4H-SiC, point defect Ca_Si, 1×10²⁰ cm⁻³ defects of charge -2 on quasi-cubic Si sites of the 4H lattice, ignoring scattering by free carriers
functional: r2SCAN + T-matrix and Boltzmann transport
remark: this method missed its lab check on dopants that give free carriers; the defect's scattering is probably a little low
mean phonon-defect scattering rate τ⁻¹ at 2 THz from the force-constant perturbation V_K alone: 0.50 ns⁻¹
mean phonon-defect scattering rate τ⁻¹ at 3 THz from the force-constant perturbation V_K alone: 3.1 ns⁻¹
mean phonon-defect scattering rate τ⁻¹ at 4 THz from the force-constant perturbation V_K alone: 18 ns⁻¹
mean phonon-defect scattering rate τ⁻¹ at 6 THz from the force-constant perturbation V_K alone: 340 ns⁻¹
mean phonon-defect scattering rate τ⁻¹ at 8 THz from the force-constant perturbation V_K alone: 120 ns⁻¹
mean phonon-defect scattering rate τ⁻¹ at 12 THz from the force-constant perturbation V_K alone: 71 ns⁻¹

cubic BAs [F-43m], Sn on As's site, charge -1, no free-carrier scattering, 1e20 defects/cm³
functional: HSE06 (partly with r2SCAN force constants) + T-matrix and Boltzmann transport
remark: the same calculation in r2SCAN missed its lab check on dopants that give free carriers
mean phonon-defect scattering rate τ⁻¹ at 1.5 THz from the force-constant perturbation V_K alone: 0.018 ns⁻¹
mean phonon-defect scattering rate τ⁻¹ at 2 THz from the force-constant perturbation V_K alone: 0.059 ns⁻¹
mean phonon-defect scattering rate τ⁻¹ at 3 THz from the force-constant perturbation V_K alone: 0.46 ns⁻¹
mean phonon-defect scattering rate τ⁻¹ at 4 THz from the force-constant perturbation V_K alone: 5.0 ns⁻¹
mean phonon-defect scattering rate τ⁻¹ at 6 THz from the force-constant perturbation V_K alone: 20 ns⁻¹
mean phonon-defect scattering rate τ⁻¹ at 8 THz from the force-constant perturbation V_K alone: 8.4 ns⁻¹

zinc-blende GeSi [F-43m], V on Ge's site, ordered model, charge -1, 2 unpaired electrons, no free-carrier scattering, 1e20 defects/cm³
functional: HSE06 (partly with r2SCAN force constants) + T-matrix and Boltzmann transport
remark: the same calculation in r2SCAN missed its lab check on dopants that give free carriers; leaves out scattering by the defect's spin or reorientation; from a small supercell, whose images affect the defect strongly; the real, disordered material conducts heat much less well
mean phonon-defect scattering rate τ⁻¹ at 0.5 THz from the force-constant perturbation V_K alone: 0.034 ns⁻¹
mean phonon-defect scattering rate τ⁻¹ at 1 THz from the force-constant perturbation V_K alone: 0.57 ns⁻¹
mean phonon-defect scattering rate τ⁻¹ at 1.5 THz from the force-constant perturbation V_K alone: 3.5 ns⁻¹
mean phonon-defect scattering rate τ⁻¹ at 2 THz from the force-constant perturbation V_K alone: 17 ns⁻¹
mean phonon-defect scattering rate τ⁻¹ at 3 THz from the force-constant perturbation V_K alone: 130 ns⁻¹
mean phonon-defect scattering rate τ⁻¹ at 4 THz from the force-constant perturbation V_K alone: 63 ns⁻¹

diamond (C), point defect Na_C, 1×10^20 uncharged defects per cm³, each with 3 unpaired electrons
functional: HSE06 (partly with r2SCAN force constants) + T-matrix and Boltzmann transport
remark: the same calculation in r2SCAN missed its lab check; leaves out scattering by the defect's spin or reorientation; from a small supercell, whose images affect the defect strongly; rough, as an atom is too loosely held to be harmonic
mean phonon-defect scattering rate τ⁻¹ at 4 THz from the force-constant perturbation V_K alone: 61 ns⁻¹
mean phonon-defect scattering rate τ⁻¹ at 6 THz from the force-constant perturbation V_K alone: 27 ns⁻¹
mean phonon-defect scattering rate τ⁻¹ at 8 THz from the force-constant perturbation V_K alone: 18 ns⁻¹
mean phonon-defect scattering rate τ⁻¹ at 12 THz from the force-constant perturbation V_K alone: 49 ns⁻¹
mean phonon-defect scattering rate τ⁻¹ at 16 THz from the force-constant perturbation V_K alone: 120 ns⁻¹
mean phonon-defect scattering rate τ⁻¹ at 24 THz from the force-constant perturbation V_K alone: 120 ns⁻¹

zinc-blende AlP, point defect Si_P, charge -1, defect conc. 1E20 cm-3, w/o free-carrier scattering
functional: HSE06 (partly with r2SCAN force constants) + T-matrix and Boltzmann transport
remark: the same calculation in r2SCAN missed its lab check on dopants that give free carriers; the defect's scattering is probably a little low; the change in the bonds probably reaches beyond the atoms calculated
mean phonon-defect scattering rate τ⁻¹ at 1 THz from the force-constant perturbation V_K alone: 0.014 ns⁻¹
mean phonon-defect scattering rate τ⁻¹ at 1.5 THz from the force-constant perturbation V_K alone: 0.078 ns⁻¹
mean phonon-defect scattering rate τ⁻¹ at 2 THz from the force-constant perturbation V_K alone: 0.29 ns⁻¹
mean phonon-defect scattering rate τ⁻¹ at 3 THz from the force-constant perturbation V_K alone: 3.3 ns⁻¹
mean phonon-defect scattering rate τ⁻¹ at 4 THz from the force-constant perturbation V_K alone: 29 ns⁻¹
mean phonon-defect scattering rate τ⁻¹ at 6 THz from the force-constant perturbation V_K alone: 32 ns⁻¹

AlSb, point defect Sn_Al, charge +1, defect conc. 1E20 cm-3, w/o free-carrier scattering
functional: r2SCAN + T-matrix and Boltzmann transport
remark: this method missed its lab check on dopants that give free carriers; the defect's scattering is probably a little low
mean phonon-defect scattering rate τ⁻¹ at 0.5 THz from the force-constant perturbation V_K alone: 0.0034 ns⁻¹
mean phonon-defect scattering rate τ⁻¹ at 1 THz from the force-constant perturbation V_K alone: 0.096 ns⁻¹
mean phonon-defect scattering rate τ⁻¹ at 1.5 THz from the force-constant perturbation V_K alone: 1.3 ns⁻¹
mean phonon-defect scattering rate τ⁻¹ at 2 THz from the force-constant perturbation V_K alone: 13 ns⁻¹
mean phonon-defect scattering rate τ⁻¹ at 3 THz from the force-constant perturbation V_K alone: 6.7 ns⁻¹

zinc-blende GaAs [F-43m], B on As's site, charge -2, no free-carrier scattering, 1e20 defects/cm³
functional: PBEsol (partly with r2SCAN force constants) + T-matrix and Boltzmann transport
remark: the same calculation in r2SCAN missed its lab check on dopants that give free carriers; the defect's scattering is probably a little low
mean phonon-defect scattering rate τ⁻¹ at 0.5 THz from the force-constant perturbation V_K alone: 0.0055 ns⁻¹
mean phonon-defect scattering rate τ⁻¹ at 1 THz from the force-constant perturbation V_K alone: 0.13 ns⁻¹
mean phonon-defect scattering rate τ⁻¹ at 1.5 THz from the force-constant perturbation V_K alone: 1.7 ns⁻¹
mean phonon-defect scattering rate τ⁻¹ at 2 THz from the force-constant perturbation V_K alone: 14 ns⁻¹
mean phonon-defect scattering rate τ⁻¹ at 3 THz from the force-constant perturbation V_K alone: 41 ns⁻¹
mean phonon-defect scattering rate τ⁻¹ at 4 THz from the force-constant perturbation V_K alone: 3.0 ns⁻¹

GaN, point defect Mo_Ga, charge +3, defect conc. 1E20 cm-3, w/o free-carrier scattering
functional: PBEsol (partly with r2SCAN force constants) + T-matrix and Boltzmann transport
remark: the same calculation in r2SCAN missed its lab check on dopants that give free carriers; the defect's scattering is probably a little low; from a small supercell, whose images affect the defect strongly
mean phonon-defect scattering rate τ⁻¹ at 1 THz from the force-constant perturbation V_K alone: 0.069 ns⁻¹
mean phonon-defect scattering rate τ⁻¹ at 1.5 THz from the force-constant perturbation V_K alone: 0.37 ns⁻¹
mean phonon-defect scattering rate τ⁻¹ at 2 THz from the force-constant perturbation V_K alone: 1.3 ns⁻¹
mean phonon-defect scattering rate τ⁻¹ at 3 THz from the force-constant perturbation V_K alone: 7.8 ns⁻¹
mean phonon-defect scattering rate τ⁻¹ at 4 THz from the force-constant perturbation V_K alone: 47 ns⁻¹
mean phonon-defect scattering rate τ⁻¹ at 6 THz from the force-constant perturbation V_K alone: 86 ns⁻¹